{"compound": "SiGe", "space_group": "I-4m2", "system": "+3% uniaxial strain along [110], other dimensions held", "method": "r²SCAN", "energy relative to the unstrained cell [meV/atom]": 8.760, "uniaxial stress, positive in tension [GPa]": 4.271}
{"compound": "cubic MoAg₆", "space_group": "Fm3̄m, no. 225", "system": "-1% uniaxial deformation along [111]", "method": "EAM (force field)", "energy relative to the unstrained cell [meV/atom]": 0.748, "uniaxial stress, positive in tension [GPa]": -1.265}
{"compound": "W4SeS7", "space_group": "R3m", "system": "-0.5% biaxial strain in the (0001) plane", "method": "SevenNet-l3i5+D3(BJ) (machine-learned potential)", "energy relative to the unstrained cell [meV/atom]": 0.732, "mean in-plane stress, positive in tension [GPa]": -1.362}
{"compound": "indium monoarsenide", "system": "ε = +2% along [001], all other strain components zero", "method": "PET-OMAD-S (machine-learned potential)", "energy relative to the unstrained cell [meV/atom]": 2.653, "uniaxial stress, positive in tension [GPa]": 1.464}
{"compound": "monoclinic Hg₂ZnTe₃", "space_group": "C2, no. 5", "system": "+2% biaxial strain parallel to (100)", "method": "PET-OMat-S (machine-learned potential)", "energy relative to the unstrained cell [meV/atom]": 1.636, "mean in-plane stress, positive in tension [GPa]": 0.398}
{"compound": "BaSrTi2O6", "space_group": "P4/mmm", "system": "+1.2% biaxial strain in the (100) plane", "method": "revPBE", "energy relative to the unstrained cell [meV/atom]": 3.453, "mean in-plane stress, positive in tension [GPa]": 3.465}
{"compound": "monoclinic In₃AlAs₄", "space_group": "Cm, no. 8", "system": "-1% biaxial strain parallel to (001)", "method": "GGA-PBEsol", "energy relative to the unstrained cell [meV/atom]": 1.865, "mean in-plane stress, positive in tension [GPa]": -1.012}
{"compound": "Mg2GaVP4", "space_group": "I-4", "system": "-1% biaxial strain in the (100) plane", "method": "optB88-vdW", "energy relative to the unstrained cell [meV/atom]": 0.900, "mean in-plane stress, positive in tension [GPa]": -0.642}
{"compound": "monoclinic Cu₂CdHfO₄", "space_group": "C2/m, no. 12", "system": "+2% biaxial strain parallel to (001)", "method": "MACE-MPA-0 (machine-learned potential)", "energy relative to the unstrained cell [meV/atom]": 7.561, "mean in-plane stress, positive in tension [GPa]": 4.076}
{"compound": "alpha-pearl ash", "space_group": "P6₃/mmc, no. 194", "system": "-1.5% uniaxial deformation along [0001]", "method": "SevenNet-0+D3(BJ) (machine-learned potential)", "energy relative to the unstrained cell [meV/atom]": 0.208, "uniaxial stress, positive in tension [GPa]": -0.271}
{"compound": "monoclinic Ti₂MoIrSi₄", "space_group": "Pm, no. 6", "system": "-3% biaxial strain parallel to (001)", "method": "GGA-PBE", "energy relative to the unstrained cell [meV/atom]": 18.38, "mean in-plane stress, positive in tension [GPa]": -6.868}
{"compound": "LiAgTa2O6", "space_group": "R32", "system": "+3% biaxial strain in the (0001) plane", "method": "PET-OMat-S (machine-learned potential)", "energy relative to the unstrained cell [meV/atom]": 13.82, "mean in-plane stress, positive in tension [GPa]": 5.938}
{"compound": "rhombohedral ScAlIn₂O₆", "space_group": "R3, no. 146", "system": "ε = -4.5% along [0001], all other strain components zero", "method": "PET-OMAD-S (machine-learned potential)", "energy relative to the unstrained cell [meV/atom]": 16.91, "uniaxial stress, positive in tension [GPa]": -11.06}
{"compound": "monoclinic CoAl₇", "space_group": "P2/m, no. 10", "system": "-1.5% biaxial strain parallel to (001)", "method": "EAM (force field)", "energy relative to the unstrained cell [meV/atom]": 4.144, "mean in-plane stress, positive in tension [GPa]": -2.813}
{"compound": "tetragonal LiCdPO₄", "space_group": "I4̄, no. 82", "system": "+1.6% biaxial strain parallel to (110)", "method": "GGA-PBE", "energy relative to the unstrained cell [meV/atom]": 1.522, "mean in-plane stress, positive in tension [GPa]": 1.301}
{"compound": "cadmium diiodide", "system": "freestanding sheet, +2% equibiaxial in-plane strain", "method": "SevenNet-0 (machine-learned potential)", "energy relative to the unstrained cell [meV/atom]": 3.754, "mean in-plane stress, positive in tension [N/m]": 0.530}
{"compound": "orthorhombic HgZn₃Se₂Te₂", "space_group": "Pmm2, no. 25", "system": "-0.5% biaxial strain parallel to (001)", "method": "PET-OMat-S (machine-learned potential)", "energy relative to the unstrained cell [meV/atom]": 0.247, "mean in-plane stress, positive in tension [GPa]": -0.281}
{"compound": "MgCdZn4O6", "space_group": "P2/m", "system": "+0.8% biaxial strain in the (001) plane", "method": "GGA-PBEsol", "energy relative to the unstrained cell [meV/atom]": 1.106, "mean in-plane stress, positive in tension [GPa]": 2.338}
{"compound": "B1 sodium fluoride", "system": "+0.75% biaxial strain parallel to (111)", "method": "GGA-PBEsol", "energy relative to the unstrained cell [meV/atom]": 0.401, "mean in-plane stress, positive in tension [GPa]": 0.682}
{"compound": "orthorhombic Y₃BiO₄Se₂", "space_group": "Amm2, no. 38", "system": "(010) biaxial strain, ε∥ = +1%, ε⊥ = 0", "method": "r²SCAN", "energy relative to the unstrained cell [meV/atom]": 1.948, "mean in-plane stress, positive in tension [GPa]": 1.956}
{"compound": "hexagonal titanium(IV) oxide", "space_group": "P6₂22, no. 180", "system": "-3% biaxial strain parallel to (112̄0)", "method": "SevenNet-0 (machine-learned potential)", "energy relative to the unstrained cell [meV/atom]": 8.223, "mean in-plane stress, positive in tension [GPa]": -2.231}
{"compound": "tetragonal tin difluoride", "space_group": "P4₁2₁2, no. 92", "system": "-1% biaxial strain parallel to (110)", "method": "CHGNet 0.3.0 (machine-learned potential)", "energy relative to the unstrained cell [meV/atom]": 0.739, "mean in-plane stress, positive in tension [GPa]": -0.635}
{"compound": "Cd4Se3Te", "space_group": "P3m1", "system": "+1.5% uniaxial strain along [0001]", "method": "r²SCAN", "energy relative to the unstrained cell [meV/atom]": 1.208, "uniaxial stress, positive in tension [GPa]": 0.861}
{"compound": "Zn2STe", "space_group": "R3m", "system": "+1.5% uniaxial strain along [0001]", "method": "MACE-MPA-0 (machine-learned potential)", "energy relative to the unstrained cell [meV/atom]": 1.525, "uniaxial stress, positive in tension [GPa]": 1.318}
{"compound": "cubic Pb₂HfTiO₆", "space_group": "Fm3̄m, no. 225", "system": "(001) biaxial strain, ε∥ = -2.25%, ε⊥ = 0", "method": "PET-MAD-S 1.6+D3(BJ) (machine-learned potential)", "energy relative to the unstrained cell [meV/atom]": 19.28, "mean in-plane stress, positive in tension [GPa]": -11.27}
{"compound": "Ni4GeSi3", "space_group": "Pm", "system": "-1.2% biaxial strain in the (010) plane", "method": "GGA-PBE", "remark": "doubtful", "energy relative to the unstrained cell [meV/atom]": 1.661}
{"compound": "orthorhombic MgZn₂O₃", "space_group": "Imm2, no. 44", "system": "+3% biaxial strain parallel to (001)", "method": "GGA-PBE", "energy relative to the unstrained cell [meV/atom]": 6.142, "mean in-plane stress, positive in tension [GPa]": 2.649}
{"compound": "orthorhombic WMoO₆", "space_group": "Pmm2, no. 25", "system": "+1.5% biaxial strain parallel to (010)", "method": "GGA-PBE", "energy relative to the unstrained cell [meV/atom]": 5.444, "mean in-plane stress, positive in tension [GPa]": 4.206}
{"compound": "tetragonal Pb₂SSe", "space_group": "P4/mmm, no. 123", "system": "ε = +3% along [001], all other strain components zero", "method": "WC", "energy relative to the unstrained cell [meV/atom]": 9.888, "uniaxial stress, positive in tension [GPa]": 3.585}
{"compound": "trigonal Sn₂GeTe₃", "space_group": "P3̄m1, no. 164", "system": "(112̄0) biaxial strain, ε∥ = +2%, ε⊥ = 0", "method": "r²SCAN", "remark": "doubtful", "energy relative to the unstrained cell [meV/atom]": 8.433}
{"compound": "Fe2Co5", "space_group": "I4/mmm", "system": "-1.5% biaxial strain in the (001) plane, other dimensions held", "method": "r²SCAN", "remark": "doubtful", "energy relative to the unstrained cell [meV/atom]": 7.082, "mean in-plane stress, positive in tension [GPa]": -7.131}
{"compound": "monoclinic In₃Ga₅TeSe₇", "space_group": "Cm, no. 8", "system": "+0.8% biaxial strain parallel to (100)", "method": "PBE+D3(BJ)", "energy relative to the unstrained cell [meV/atom]": 0.825, "mean in-plane stress, positive in tension [GPa]": 0.691}